Calculated properties

Formula	System	Theory	Remark	Result
amorphous InGaZnO4	O atom (neighbours Ga at 1.84 Å (which has 4 O), Zn at 1.93 Å (4 O), Zn at 2.05 Å (4 O); 2.95 Å from the defect) at an O vacancy (charge 0; the missing O was bonded to 1 Ga and 3 Zn; nearest metals Zn at 1.7 Å, Zn at 1.8 Å, Ga at 1.8 Å, Zn at 2.6 Å and In at 3.4 Å), 1 eV broadening, energies calibrated against the measured ZnO peak	r²SCAN with a full core hole	not checked against measurements; a learned potential made the glass	σ_peak (O K-edge absorption, 1st of 4 peaks) 1.26 Mb; O K-edge absorption cross section at the 2nd of 4 peaks 0.85 Mb; O K-edge XANES intensity at the top of peak 3 of 4 (as a cross section) 0.77 Mb; absolute height of the 4th of 4 oxygen K-edge XAS peaks 0.37 Mb
amorphous In-Ga-Zn oxide (In:Ga:Zn = 1:1:4)	O atom (neighbours Ga at 1.82 Å (which has 4 O), Zn at 1.97 Å (4 O), In at 2.08 Å (6 O)), defect-free, quenched sample 4, 1 eV broadening, energy scale calibrated to ZnO's measured peak	LAK with a full core hole on r²SCAN geometries	not checked against measurements; a learned potential made the glass	σ_peak (O K-edge absorption, 1st of 4 peaks) 0.95 Mb; O K-edge absorption cross section at the 2nd of 4 peaks 0.86 Mb; O K-edge XANES intensity at the top of peak 3 of 4 (as a cross section) 0.47 Mb; absolute height of the 4th of 4 oxygen K-edge XAS peaks 0.41 Mb
amorphous In2O3	O atom (neighbours In at 2.08 Å (which has 5 O), In at 2.12 Å (6 O), In at 2.14 Å (6 O)), melt-quench model no. 2, without defects, 1 eV smearing, energy calibration from the experimental ZnO peak position	LAK with a full core hole on r²SCAN geometries	not checked against measurements; a learned potential made the glass	σ_peak (O K-edge absorption, 1st of 2 peaks) 0.87 Mb; O K-edge absorption cross section at the 2nd of 2 peaks 0.77 Mb
amorphous InGaZnO_x (In/Ga/Zn molar ratio 3/1/2)	mean spectrum of 8 random O atoms, melt-quench model no. 4, without defects, 1 eV smearing, energy calibration from the experimental ZnO peak position	r²SCAN with a full core hole	not checked against measurements; a learned potential made the glass	σ_peak (O K-edge absorption, 1st of 2 peaks) 0.86 Mb; O K-edge absorption cross section at the 2nd of 2 peaks 0.77 Mb